First-principles data

Al6AgCo3Pt2 (space group P-3m1) by PET-OMat-S (machine-learned potential) → heat of formation -0.57 eV/atom
AlFe2W (space group I4/mmm) by DFT-PBE → heat of formation -0.22 eV/atom
wurtzite CdSe (space group P63mc) by SevenNet-0+D3(BJ) (machine-learned potential) → heat of formation -0.57 eV/atom; vs lab value: formation enthalpy = -32.6 kcal/mol, or -0.707 eV/atom (300 K)
CuAu-ordered In0.5Ga0.5P (space group P-4m2) by DFT (LDA) (remark: doubtful: it includes the strain energy of another functional's geometry) → heat of formation -0.29 eV/atom
SnZrS4 (space group P-3m1) by rev-vdW-DF2 → heat of formation -1.11 eV/atom
LiSbZr2O6 (space group P4/mmm) by SevenNet-0 (machine-learned potential) → heat of formation -2.30 eV/atom
ordered GeS0.25Se0.5Te0.25 (space group Cm) by DFT-PBE (remark: doubtful: it includes the strain energy of another functional's geometry) → heat of formation -0.19 eV/atom
ZrSi3CGe3 (space group Pmm2) by PET-OMAD-S (machine-learned potential) → heat of formation 0.07 eV/atom
Li5PS4Cl2 (space group Amm2) by DFT-r2SCAN → heat of formation -1.42 eV/atom
SnSi2 (space group I4/mmm) by DFT-r2SCAN (remark: doubtful: it includes the strain energy of another functional's geometry) → heat of formation 0.58 eV/atom
PdMn3N (space group P-4m2) by DFT-r2SCAN (remark: doubtful: it includes the strain energy of another functional's geometry) → heat of formation -0.56 eV/atom
ordered Ta0.5Nb0.5C (space group R-3m) by DFT-PBE (remark: doubtful: it includes the strain energy of another functional's geometry) → heat of formation -0.64 eV/atom
ZrOS (space group P-4m2) by DFT (LDA) (remark: doubtful: it includes the strain energy of another functional's geometry) → heat of formation -2.24 eV/atom
RuNbO4 (space group I-4m2) by DFT-r2SCAN (remark: doubtful: it includes the strain energy of another functional's geometry) → heat of formation -1.87 eV/atom
WHf2SiO8 (space group R3m) by DFT-r2SCAN → heat of formation -2.79 eV/atom
ordered W0.5Mo0.5Si2 (space group Cmme) by optB88-vdW → heat of formation -0.26 eV/atom